Within r2SCAN molecular dynamics, the recoil ejection of Br from the surface of Br-passivated 2×1 Si(100) surface with each dimer atom capped by a single Br (PKA: outermost Br with 1 Br–Si bond to the surface, direction: outward normal, cell: 1.18 nm², temperature: 0 K) (remark: not checked against measurements) is found to have an outward kinetic energy left to the Br once it has escaped (estimated after a recoil of 4.879 eV) of 0.16 eV and an outward kinetic energy left to the Br once it has escaped (estimated after a recoil of 5.238 eV) of 0.66 eV.